Calculated properties

r2SCAN+rVV10 predicts that SiH$_{2}$Cl$_{2}$ adsorbed on fluorinated bixbyite In$_{2}$O$_{3}$(111) with 3.4 bridging F per nm² (coverage 0.56 per nm², reacted: split into SiH2Cl (on O) and Cl (on In), 1 Si-Cl bond opened) (remark: not checked against measurements; other products may be lower) has a ΔE$_{ads}$, reactive, from the gas phase (exothermic < 0) of -1.82 eV.
rev-vdW-DF2 gives Zn(C2H5)2/Rh(111) (clean surface) (coverage 1.01 per nm², reacted: split into ZnC2H5 (on Rh) and C2H5 (on Rh), 1 Zn-C bond opened) (remark: the same calculation in r2SCAN+rVV10 missed its lab check) a ΔE$_{ads}$, reactive, from the gas phase (exothermic < 0) of -2.23 eV.
rev-vdW-DF2//r2SCAN+rVV10 gives 1,3-dimethylimidazol-2-ylidene adsorbed on Si0.5Ge0.5(100)-(2×1), with one H on each dimer atom (coverage 0.82 per nm², reacted: C5H9N2 (with H from the surface, unbound)) (remark: not checked against measurements; one random arrangement of the alloy; other products may be lower) a ΔE$_{ads}$, reactive, from the gas phase (exothermic < 0) of -1.22 eV.
vdW-DF2 predicts that SiH2(NEt2)2 adsorbed on bare Co(0001) (coverage 0.68 per nm², reacted: split into SiC8H21N2 (on Co) and H (on Co), 1 Si-H bond opened) (remark: the same calculation in r2SCAN+rVV10 missed its lab check; other products may be lower) has a ΔE$_{ads}$, reactive, from the gas phase (exothermic < 0) of -1.27 eV.
rev-vdW-DF2//r2SCAN+rVV10 gives HF adsorbed on bare β-Si3N4(0001) (coverage 0.67 per nm², reacted: split into F (on Si) and H (on N), 1 F-H bond opened) (remark: not checked against measurements; the surface is metastable, as it has a lower form) a ΔE$_{ads}$, reactive, from the gas phase (exothermic < 0) of -3.90 eV.
rev-vdW-DF2//r2SCAN+rVV10 predicts that C$_{2}$H$_{2}$ on the Si(100)-(2×1):H surface, one H on every dimer atom (coverage 0.85 per nm², reacted: 2 of its C on 1 Si, inserted into a surface bond, and in the surface 1 Si-Si bond opened) (remark: not checked against measurements; other products may be lower) has a ΔE$_{ads}$, reactive, from the gas phase (exothermic < 0) of -2.05 eV.
vdW-DF2 predicts that SiMe3Cl adsorbed on Mo(110), with half a layer of O in threefold hollows (2×1) (coverage 0.89 per nm², reacted: split into SiC3H9 (on O) and Cl (on Mo), 1 Si-Cl bond opened) (remark: not checked against measurements; other products may be lower) has a ΔE$_{ads}$, reactive, from the gas phase (exothermic < 0) of -1.46 eV.
ωB97M-V//r2SCAN+rVV10 predicts that ZnMe2 adsorbed on bare α-Al2O3(0001) (coverage 0.73 per nm², reacted: split into ZnCH3 (on O) and CH3 (on Al), 1 Zn-C bond opened) (remark: not checked against measurements; other products may be lower) has a ΔE$_{ads}$, reactive, from the gas phase (exothermic < 0) of -2.08 eV.
HSE06-D3//r2SCAN+rVV10 gives H$_{2}$Se adsorbate on a hydroxylated monoclinic ZrO$_{2}$(-111) surface with a bridging OH coverage of 4.5 per nm² (coverage 0.75 per nm², reacted: split into SeH (on Zr) and H (on O), 1 Se-H bond opened) (remark: not checked against measurements; other products may be lower) a ΔE$_{ads}$, reactive, from the gas phase (exothermic < 0) of -1.57 eV.
HSE06-D3//r2SCAN+rVV10 gives adsorbed CF on amorphous SiO$_{2}$ at an OH coverage of 4.1 groups per nm² (coverage 0.69 per nm², reacted: split into CO (with O from the surface, on Si) and F (on Si), 1 C-F bond opened) (remark: the same calculation in r2SCAN+rVV10 missed its lab check; one small patch, and a learned potential made the glass; the surface is metastable, as it has a lower form; other products may be lower) a ΔE$_{ads}$, reactive, from the gas phase (exothermic < 0) of -2.35 eV.
rev-vdW-DF2 predicts that SiI$_{4}$ on bare NiSi(010), Miller indices referred to the Pnma cell with b as the short axis (coverage 0.89 per nm², reacted: split into SiI2 (on Ni and Si) and 2 × I (on Ni and Si), 2 I-Si bonds opened) (remark: not checked against measurements; the thin slab distorts; the surface is metastable, as it has a lower form; other products may be lower) has a ΔE$_{ads}$, reactive, from the gas phase (exothermic < 0) of -3.92 eV.
rev-vdW-DF2 predicts that COS on unpassivated, bare Cu(111) (coverage 1.14 per nm², reacted: split into CO (on Cu) and S (on Cu), 1 S-C bond opened) (remark: the same calculation in r2SCAN+rVV10 missed its lab check; other products may be lower) has a ΔE$_{ads}$, reactive, from the gas phase (exothermic < 0) of -1.60 eV.
RPBE-D3//r2SCAN+rVV10 predicts that SiCl4 adsorbed on hydroxylated β-Ga2O3(010), with 5.8 terminal OH and 5.8 bridging OH per nm² (coverage 0.73 per nm², reacted: split into SiCl3 (on O) and Cl (on Ga), 1 Si-Cl bond opened) (remark: not checked against measurements; other products may be lower) has a ΔE$_{ads}$, reactive, from the gas phase (exothermic < 0) of -1.47 eV.
vdW-DF2 predicts that NF$_{3}$/(2×2)-O/Ru(0001) with a quarter monolayer of hcp-site O (coverage 0.99 per nm², reacted: split into NF (on Ru) and 2 × F (on Ru), 2 F-N bonds opened) (remark: not checked against measurements; other products may be lower) has a ΔE$_{ads}$, reactive, from the gas phase (exothermic < 0) of -5.08 eV.
rev-vdW-DF2//r2SCAN+rVV10 gives AlHMe2 adsorbed on hydroxylated anatase TiO2(001), with 4.7 terminal OH per nm² (coverage 0.78 per nm², reacted: split into AlCH3 (on O) and CH4 (unbound), 1 Al-H and 1 Al-C bonds opened and 1 C-H bond formed) (remark: not checked against measurements; electrons probably enter the slab's conduction band, so it's sensitive to the cell and method; the real surface's reconstruction is left out; counts from the monomer, though the vapour can be largely dimers; other products may be lower) a ΔE$_{ads}$, reactive, from the gas phase (exothermic < 0) of -2.71 eV.
r2SCAN+rVV10 predicts that SiCl$_{4}$ on AlN(0001) with 75% of top Al sites capped by NH$_{2}$ and 25% by NH$_{3}$ (coverage 1.00 per nm², reacted: split into SiNH2Cl3 (with NH2 from the surface, unbound) and Cl (on Al), 1 Si-Cl bond opened) (remark: not checked against measurements; the slab has an unscreened polarization field; other products may be lower) has a ΔE$_{ads}$, reactive, from the gas phase (exothermic < 0) of -1.38 eV.
HSE06-D3//r2SCAN+rVV10 predicts that SiMe2Cl2 adsorbed on hydroxylated monoclinic HfO2(-111), with 2.3 terminal OH and 2.3 bridging OH per nm² (coverage 0.76 per nm², reacted: split into SiC2H6Cl (on Hf and O) and Cl (on Hf), 1 Si-Cl bond opened) (remark: not checked against measurements; other products may be lower) has a ΔE$_{ads}$, reactive, from the gas phase (exothermic < 0) of -2.45 eV.
r2SCAN+rVV10 predicts that N$_{2}$O on unpassivated, bare Pt(111) (coverage 0.94 per nm², reacted: split into N2 (on Pt) and O (on Pt), 1 N-O bond opened) (remark: this method missed its lab check; other products may be lower) has a ΔE$_{ads}$, reactive, from the gas phase (exothermic < 0) of -1.66 eV.
vdW-DF2 gives H$_{2}$O$_{2}$ on a TiN(111) slab whose next N layer is fully exchanged for O (coverage 1.08 per nm², reacted: split into 2 × OH (on Ti), 1 O-O bond opened) (remark: not checked against measurements; an idealized termination; other products may be lower) a ΔE$_{ads}$, reactive, from the gas phase (exothermic < 0) of -5.46 eV.
RPBE gives HI adsorbed on bare NiAl(110) (coverage 1.08 per nm², reacted: split into I (on Al and Ni) and H (on Ni), 1 I-H bond opened) (remark: the same calculation in r2SCAN+rVV10 missed its lab check; other products may be lower) a ΔE$_{ads}$, reactive, from the gas phase (exothermic < 0) of -1.34 eV.
HSE06-D3//r2SCAN+rVV10 gives SiCl$_{4}$ on hydroxylated h-La$_{2}$O$_{3}$(0001) (10.0 OH/nm²) (coverage 0.83 per nm², reacted: split into SiCl3 (on O) and Cl (on La), 1 Si-Cl bond opened) (remark: not checked against measurements; one of several forms of this termination; the surface is metastable, as it has a lower form; other products may be lower) a ΔE$_{ads}$, reactive, from the gas phase (exothermic < 0) of -3.46 eV.
RPBE-D3//r2SCAN+rVV10 gives acetylacetone (enol) adsorbed on hydroxylated wurtzite ZnO(10-10), with 3.0 terminal OH, 3.0 bridging OH and 3.0 H2O per nm² (coverage 0.75 per nm², reacted: split into C5H7O2 (on Zn) and H (on O), 1 O-H bond opened) (remark: not checked against measurements; other products may be lower) a ΔE$_{ads}$, reactive, from the gas phase (exothermic < 0) of -0.45 eV.
HSE06-D3//r2SCAN+rVV10 gives H$_{2}$S on the clean rutile SnO$_{2}$(110) surface (coverage 0.78 per nm², reacted: split into SH (on Sn) and H (on O), 1 S-H bond opened) (remark: not checked against measurements; depends on the slab's thickness) a ΔE$_{ads}$, reactive, from the gas phase (exothermic < 0) of -2.25 eV.
vdW-DF2 gives MeSH adsorbed on bare β-Mo2N(001) (coverage 0.69 per nm², reacted: split into CH3S (on Mo) and H (on Mo), 1 S-H bond opened) (remark: the same calculation in r2SCAN+rVV10 missed its lab check; the surface is metastable, as it has a lower form; other products may be lower) a ΔE$_{ads}$, reactive, from the gas phase (exothermic < 0) of -1.88 eV.
HSE06-D3//r2SCAN+rVV10 predicts that H2O2 adsorbed on a free monolayer of MoS2, with one top S in 16 missing (coverage 0.72 per nm², reacted: split into O (on Mo) and OH2 (unbound), 1 O-O and 1 O-H bonds opened and 1 O-H bond formed) (remark: not checked against measurements; other products may be lower) has a ΔE$_{ads}$, reactive, from the gas phase (exothermic < 0) of -5.55 eV.
RPBE-D3//r2SCAN+rVV10 gives SiCl4 adsorbed on fluorinated bixbyite Y2O3(111), with 3.1 bridging F per nm² (coverage 0.52 per nm², reacted: split into SiCl3 (on O and Y) and Cl (on Y), 1 Si-Cl bond opened) (remark: not checked against measurements; other products may be lower) a ΔE$_{ads}$, reactive, from the gas phase (exothermic < 0) of -2.65 eV.
r2SCAN+rVV10 gives ethanethiol adsorbed on clean Ta(110) (coverage 0.81 per nm², reacted: split into C2H5S (on Ta) and H (on Ta), 1 S-H bond opened) (remark: this method missed its lab check; other products may be lower) a ΔE$_{ads}$, reactive, from the gas phase (exothermic < 0) of -4.71 eV.
ωB97M-V//r2SCAN+rVV10 predicts that NF$_{3}$ on an initially clean, non-crystalline InGaZnO$_{4}$ surface (coverage 0.86 per nm², reacted: split into NO (with O from the surface, on O), F (on In and Zn) and 2 × F (on Ga), 3 F-N bonds opened) (remark: not checked against measurements; one small patch, and a learned potential made the glass; other products may be lower) has a ΔE$_{ads}$, reactive, from the gas phase (exothermic < 0) of -6.01 eV.
r2SCAN+rVV10 predicts that AlMe3 adsorbed on bare α-MoO3(010) (coverage 0.77 per nm², reacted: its Al on 2 O, rearranged, and in the adsorbate 1 Al-C bond opened and 1 C-C bond formed) (remark: not checked against measurements; electrons probably enter the slab's conduction band, so it's sensitive to the cell and method; counts from the monomer, though the vapour can be largely dimers; other products may be lower) has a ΔE$_{ads}$, reactive, from the gas phase (exothermic < 0) of -3.35 eV.
vdW-DF2 predicts that SiMe2Cl2 adsorbed on bare RuAl(110) (coverage 1.00 per nm², reacted: split into SiC2H6 (on Ru) and 2 × Cl (on Al and Ru), 2 Si-Cl bonds opened) (remark: the same calculation in r2SCAN+rVV10 missed its lab check; other products may be lower) has a ΔE$_{ads}$, reactive, from the gas phase (exothermic < 0) of -1.30 eV.
vdW-DF2 predicts that SiH(NMe2)3 adsorbed on bare θ-TaN(0001), ending in Ta (coverage 1.12 per nm², reacted: split into SiC6H17N3 (on Ta) and 2 × H (on Ta), 1 Si-H and 1 C-H bonds opened) (remark: the same calculation in r2SCAN+rVV10 missed its lab check; the surface is metastable, as it has a lower form; other products may be lower) has a ΔE$_{ads}$, reactive, from the gas phase (exothermic < 0) of -4.10 eV.
ωB97M-V//r2SCAN+rVV10 predicts that ZrCl$_{4}$ on GaN(0001) with 75% of top Ga sites capped by OH and 25% by H$_{2}$O (coverage 0.95 per nm², reacted: split into ZrCl3 (on O) and Cl (on Ga), 1 Zr-Cl bond opened) (remark: not checked against measurements; the slab has an unscreened polarization field; the surface is metastable, as it has a lower form; other products may be lower) has a ΔE$_{ads}$, reactive, from the gas phase (exothermic < 0) of -2.90 eV.